Crystal & System & Functional & Remark & Result \\
\hline
clean strained Si(001)-(2×1), ε$_∥$ = +1.5% & reaction SiHCl3(g) → SiHCl2* + Cl* (dissociative adsorption; the two halves go to the two atoms of one dimer) at whichever two nearby dimer atoms give the lowest path (bare Si and bare Si), in-plane supercell area 2.44 nm² & transition-state theory on RPBE//r2SCAN+rVV10 & r2SCAN+rVV10 missed its lab check on barriers; a barrierless path may exist & log10 of the reaction rate per free site in s⁻¹ from the gas at 1 Torr and 400 °C -2.3; log10 of the reaction rate per free site in s⁻¹ from the gas at 1 Torr and 600 °C -1.4; log10 of the reaction rate per free site in s⁻¹ from the gas at 1 Torr and 800 °C -0.9; log10 of the reaction rate per free site in s⁻¹ from the gas at 1 Torr and 1000 °C -0.5 \\
a-SiO$_2$ with 4.1 F atoms/nm² & etch step (*O)2SiF2 + COF2(g) → (*O)SiF3 + *OCOF (COF2 breaking the Si-O back bond), Si site with initial bond lengths Si-F 1.56, 1.58 Å and Si-O 1.60, 1.61 Å, breaking the 1.61 Å bond, 1.45 nm² cell & transition-state theory on RPBE//r2SCAN+rVV10 & r2SCAN+rVV10 missed its lab check on barriers; one patch of a glass that a learned potential made; one site of one small amorphous model; the surface is metastable, as it has a lower form & log10 of the reaction rate per free site in s⁻¹ from the gas phase at 1 Torr and 25 °C -39.2; log10 of the reaction rate per free site in s⁻¹ from the gas phase at 1 Torr and 250 °C -22.1; log10 of the reaction rate per free site in s⁻¹ from the gas phase at 1 Torr and 600 °C -12.8 \\
otherwise hydrogen-covered silicon (001)-(2×1) surface & reaction SiH3CH3(g) → SiH2CH3* + H* (dissociative adsorption) at the two atoms of one dimer (bare Ge and bare Ge), in-plane supercell area 2.36 nm² & transition-state theory on rev-vdW-DF2//r2SCAN+rVV10 & r2SCAN+rVV10 missed its lab check on barriers & log10 of the reaction rate per free site in s⁻¹ from the gas at 1 Torr and 400 °C -0.1; log10 of the reaction rate per free site in s⁻¹ from the gas at 1 Torr and 600 °C 0.4; log10 of the reaction rate per free site in s⁻¹ from the gas at 1 Torr and 800 °C 0.8; log10 of the reaction rate per free site in s⁻¹ from the gas at 1 Torr and 1000 °C 1.1; log₁₀ of the first-order rate constant for reaction from the adsorbed state, in s⁻¹, at 400 °C 7.6; log₁₀ of the first-order rate constant for reaction from the adsorbed state, in s⁻¹, at 600 °C 8.6 \\